Calculated properties

Task: estimate the r2SCAN+D3(BJ) result for Sb at the Se position (SbSe) (site 9 of 9) in Ta4MoSSe9 (space group #8) (1 in 27).
Answer: density of states within about 0.4 eV of the Fermi level 0.628 states/eV per atom

Q: What does r²SCAN give for a neutral B vacancy defect (VB) in ScRh2NiB (scandium rhodium nickel boride) (space group #123) (30-atom cell)?
A: The density of states within about 0.4 eV of the Fermi level is 0.599 states/eV per atom.

Task: estimate the GGA-PBEsol result for Zr at the Nb position (ZrNb) in Ti3Ta4NbC4 (titanium tantalum niobium carbide) (space group #156) (1 in 4).
Answer: density of states within about 0.4 eV of the Fermi level 0.696 states/eV per atom

Q: What does r2SCAN+D3(BJ) give for neutral Nb on the W site (NbW) in Nb6WAl intermetallic (space group #200) (32-atom cell)?
A: The density of states within about 0.4 eV of the Fermi level is 0.802 states/eV per atom.

Task: estimate the optPBE-vdW result for Cu at the Zn position (CuZn) in ZnInGeAs3 (space group #8) (1 in 6).
Answer: density of states within about 0.4 eV of the Fermi level 0.154 states/eV per atom

Q: What does rVV10 give for B at the As position (BAs) in Sb2AsS2 (space group #12) (1 in 6)?
A: The density of states within about 0.4 eV of the Fermi level is 0.066 states/eV per atom.

Q: What does r²SCAN give for PtCo2NiIrAl5 (space group #8)?
A: The density of states within about 0.4 eV of the Fermi level is 0.272 states/eV per atom, the spin polarisation near the Fermi level is 20.11 % and the largest spin moment on one atom is 1.303 μB.

Q: What does HSE03 give for Hf5S3Se5Te2 (space group P3m1)?
A: The density of states within about 0.4 eV of the Fermi level is 0.169 states/eV per atom.

Task: estimate the r²SCAN result for Ga at the Si position (GaSi) in YMn2Si2 (yttrium manganese silicide) (space group #139) (5.56% Ga).
Answer: density of states within about 0.4 eV of the Fermi level 0.493 states/eV per atom, spin polarisation near the Fermi level -28.43 %, net spin moment of the cell 37.26 μB and largest spin moment on one atom 2.407 μB

Task: estimate the HSE result for Sn6Ge14As (space group #8) (close pair).
Answer: density of states within about 0.4 eV of the Fermi level 0.077 states/eV per atom

Q: What does HSE give for neutral Al on the Pt site (AlPt) in CoPt2Al4 intermetallic (space group #166) (28-atom cell)?
A: The density of states within about 0.4 eV of the Fermi level is 0.241 states/eV per atom.

Q: What does GGA-PBEsol give for a neutral O vacancy in SrCu7O12 (space group Im-3) (40-atom cell)?
A: The density of states within about 0.4 eV of the Fermi level is 0.561 states/eV per atom.